Calculated properties

Calculations on cubic calcium magnesium rubidium fluoride CaMgRb2F6 (space group Fm-3m) with PBE+D3 yield an electron effective mass m* of 0.49 m_e.

With PBE+D3(BJ), we obtain for a neutral In-on-Se antisite in beta-InSe (space group P63/mmc) (32-atom cell, Se-rich) an energy of formation of 3.5 eV.

Calculations on the rhombohedral Sn4C3Ge(11-20) surface (space group R3m) (3.8 Å slab) with DFT-PBE yield an IP of 4.8 eV.

Calculations on the orthorhombic magnesium aluminum boride MgAlB4(100) surface (space group Immm) (6.1 Å slab) with PET-OMat-S (machine-learned potential) yield a surface energy of 2.4 J m-2.

Calculations on the (100) surface of baddeleyite-type TiO2 (space group P21/c) (4.7 Å film) with HSEsol yield a computed min. direct gap of 4.021 eV. Experiment gives bulk TiO2 (anatase, I41/amd) a smallest direct gap of 3.5 eV.

Calculations on cubic ordered Na1.75Li0.25Se (space group P-43m) with PBE+D3 yield an electron effective mass m* of 0.24 m_e.

Calculations on a sheet of InGaSSe with hybrid DFT (HSE06) (remark: doubtful) yield an IP of 6.4 eV.

Calculations on orthorhombic HfGeSi2O8 (space group C222) with HSE06@PBE yield a computed VBM–CBM gap of 5.4 eV.